DFT results

* CuScOSe in P4/nmm, negative charge carriers (e⁻): HSE06 with spin–orbit coupling thermopower at 600 K for a doping level of 1e+18 cm⁻³ -748 μV/K, thermopower at 600 K for a doping level of 1e+19 cm⁻³ -549 μV/K, thermopower at 600 K for a doping level of 1e+20 cm⁻³ -352 μV/K, thermopower at 600 K for a doping level of 1e+21 cm⁻³ -163 μV/K
* K6Au2HgO in C2/m: r²SCAN magnitude of CQ(Hg) 196 MHz, highest Hg NQR frequency 100 MHz
* Ir2S3 in Pbcn, Ir vacancy defect: HSE06 triple acceptor level (3-/2-) above Ev 0.66 eV, triple acceptor level (3-/2-) below Ec 1.12 eV
* Hf2FeIr2CuGa2 in P-4m2: r²SCAN hafnium electric field gradient (Vzz) 3.44 ×10²¹ V/m², Hf quadrupolar asymmetry parameter ηQ 0.87, magnitude of CQ(Hf) 281 MHz, highest Hf NQR frequency 55.3 MHz